First-principles data

crystal & case & method & remark & Al solution energy referenced to α-Al2O3 and m-HfO2 [eV per Al] \\
\hline
free-standing (001) slab of polar orthorhombic (Pca21) HfO2 with 6 cation layers & polar direction [001], 1×2 periodicity, 2 each of OH⁻/H⁺ adsorbed on the positive/negative surface, 2 Hf-site Al and 1 V_O, all per 52 Å² cell, dopants in the film's center & one-shot HSE06 on r2SCAN+rVV10 orbitals and geometries & not checked against measurements; the doped film is only metastable & 0.844 \\